Calculated properties

Q: What does TM give for MgAu₂Ga (space group Fm-3m, cubic) (on the lattice of MgAu2Al) (remark: doubtful)?
A: The mean Fermi velocity is 11.59 10⁵ m/s.

Task: estimate the DFT (LDA) result for Pd₃Mg (space group I4/mmm, tetragonal).
Answer: mean Fermi velocity 2.737 10⁵ m/s

Q: What does hybrid DFT (HSE06) give for VZrInAl (space group P4mm, tetragonal) (remark: doubtful)?
A: The mean Fermi velocity is 4.518 10⁵ m/s.

Q: What does DFT-PBEsol give for LiB (space group P63/mmc) (remark: doubtful)?
A: The mean Fermi velocity is 5.348 10⁵ m/s.

Task: estimate the AM05 result for MgSc₂Fe (space group P4/mmm, tetragonal) (-1% biaxial strain in the (001) plane) (remark: doubtful).
Answer: mean Fermi velocity 3.400 10⁵ m/s

Q: What does DFT (r2SCAN) give for CaZrPI (space group R3m)?
A: The mean Fermi velocity is 1.688 10⁵ m/s.

Q: What does DFT (r2SCAN) give for delta-TiH2 (space group Fm-3m) (+2% uniaxial strain along [110]) (remark: doubtful)?
A: The mean Fermi velocity is 2.511 10⁵ m/s.

Task: estimate the DFT-PBEsol result for Ni₃Mg (space group I4/mmm, tetragonal) (on the lattice of Pd3Mg).
Answer: mean Fermi velocity 1.677 10⁵ m/s, spin polarisation near the Fermi level -67.48 % and largest spin moment on one atom 0.556 μB

Task: estimate the DFT (r2SCAN) result for B19 WIr (space group Pmma, orthorhombic) (+2.4% uniaxial strain along [001]) (remark: doubtful).
Answer: mean Fermi velocity 5.336 10⁵ m/s

Q: What does WC give for ordered Mg₀.₅Zn₀.₅Ag (space group P4/mmm, tetragonal) (on the lattice of MgAg2Sn) (remark: doubtful)?
A: The mean Fermi velocity is 11.54 10⁵ m/s.

Q: What does AM05 give for Ni₃Ga (space group I4/mmm, tetragonal)?
A: The mean Fermi velocity is 1.833 10⁵ m/s.

Task: estimate the WC+SOC result for In2Pb (space group Fm-3m).
Answer: mean Fermi velocity 6.101 10⁵ m/s